Crystal & Symmetry & Method & Electronic dielectric permittivity εel (r2SCAN meta-GGA) \\
\hline
monoclinic BaPbAl4O8 & Pm & DFT-r2SCAN & 3.20 \\
orthorhombic Tl2Mg3Te4 & Ibam & DFT-r2SCAN & 6.94 \\
Fe7Ga5Al19 & R3 & DFT-r2SCAN & 31.85 \\
orthorhombic Zn2AlPSe2 & Cmc21 & DFT-r2SCAN & 6.63 \\